Calculated properties

* HgIn2, film with its surfaces parallel to the (100) planes, about 9 Å thick: LDA computed VBM–CBM gap 0.0 eV
* LiCuS (P63/mmc), (11-20) surface, 7.8 Å film: r2SCAN surface energy σ 0.5 J m⁻²
* ordered W0.75Mo0.25S2 (P-6m2), Ta-for-W substitution (Ta_W) (site 1 of 2), 16.7% Ta: PBE+D3(BJ) (remark: doubtful) total spin magnetic moment of the cell 0.167 Bohr magnetons, highest spin moment of any atom 0.097 Bohr magnetons
* Y3ScCu4 (Im-3m), Ca-for-Sc substitution (Ca_Sc), 1 in 4: PBE DOS within ~0.4 eV of EF 0.748 states/eV per atom
* CdCl2-type cobaltous chloride, 2D slab, 3 layers: MS2 highest spin moment of any atom 2.545 Bohr magnetons
* AlGa2N3 (Imm2), neutral Ga monovacancy (V_Ga), 30-atom cell: PBEsol total spin magnetic moment of the cell 3 Bohr magnetons, highest spin moment of any atom 0.445 Bohr magnetons
* CSi3 (P3m1), neutral Si vacancy (next to 1 C), 36-atom cell: AM05 DOS within ~0.4 eV of EF 0.157 states/eV per atom
* Ti3Mo3Ga4 (Amm2): PW91 DOS within ~0.4 eV of EF 0.507 states/eV per atom
* GaB3P4 (P-43m), neutral Ga monovacancy (V_Ga), 32-atom cell, from the pure elements: SevenNet-0 (machine-learned potential) energy of formation 0.7 eV
* ordered Mg0.5Zn0.5O (R-3m), neutral F interstitial (F_i), 28-atom cell: r2SCAN+D4 computed widest gap in the density of states around EF 1.919 eV, computed gap between the highest occupied and lowest unoccupied levels 1.919 eV; vs observed: Mg0.5Zn0.5O (alloy): band gap = 4.5 eV (film)
* In3Se2S, 2D slab: SCAN (remark: doubtful) conduction band minimum below the vacuum level 4.3 eV
* (110) ordered W0.5Mo0.5Si2 surface (C2/m), 5.9 Å film: AM05 DOS within ~0.2 eV of EF 0.610 states/eV per atom
* InGa2AlAs4 (Cm): PBE G_Hill 35.00 GPa, polycrystalline Young's modulus (Hill) 87.33 GPa, Poisson's ratio from the Hill-averaged bulk and shear moduli 0.248, empirical Vickers hardness estimate 5.285 GPa, isotropic aggregate VP 4.653 km/s, transverse sound velocity vt of the polycrystalline aggregate 2.695 km/s
* TaCrN2 (P3m1): PBEsol DOS within ~0.4 eV of EF 0.549 states/eV per atom, spin polarization ratio near the Fermi energy -10.81 %, highest spin moment of any atom 1.121 Bohr magnetons
* (11-20) Cs2NaBr3 surface (P-3m1), 7.1 Å film: PET-OMat-S (machine-learned potential) surface energy σ 0.1 J m⁻²
* (11-20) O3-type sodium thiochromite surface, 7.1 Å film: r2SCAN average nearest-neighbor distance 2.436 angstrom, film thickness measured between the outermost atomic centers 5.620 angstrom, minimum atomic pair distance r_min 2.278 angstrom
* (11-20) RhCo surface (P-6m2), 5.3 Å film: PBE average nearest-neighbor distance 2.469 angstrom, film thickness measured between the outermost atomic centers 4.034 angstrom, minimum atomic pair distance r_min 2.417 angstrom
* SrCaPCl (P4/mmm): HSE06 computed VBM–CBM gap 0.9 eV
* rocksalt yttrium monobismuthide: LDA (VWN) DOS within ~0.2 eV of EF 0.153 states/eV per atom, avg. Fermi velocity vF 6.941 10⁵ m/s
* In2TeS (Pmn21), (100) surface, 6.4 Å film: PBEsol (remark: doubtful: it includes the strain energy of another functional's geometry) surface energy σ 0.4 J m⁻²
* (11-20) AlBAs2 surface (R3m), 9.3 Å film: PBE average nearest-neighbor distance 2.163 angstrom, film thickness measured between the outermost atomic centers 8.358 angstrom, minimum atomic pair distance r_min 2.058 angstrom
* ferroelectric lithium metatantalate, Pb-for-Li substitution (Pb_Li), 1 in 8: PET-OMat-S (machine-learned potential) ΔE_sub 4.0 eV
* HfZrTi2Si8 (Cm): r2SCAN+rVV10 computed VBM–CBM gap 0.0 eV
* Cd3SSe2 (Cm), neutral Cd vacancy (site 4 of 6), 36-atom cell: r2SCAN mean outward displacement of first-shell atoms from the defect site -0.142 angstrom, largest displacement of a host atom 0.229 angstrom